First-principles data

Zr on Al's site in alpha-Al2O3 in R-3c (net spin 1 μB at charge 0 and 2 μB at charge -1) was studied in hybrid DFT (HSE06), where its mass-weighted displacement ΔQ between the charge states (0/-1) equals 1.22 amu^½ Å and its largest displacement of an atom between the charge states (0/-1) equals 0.09 Å.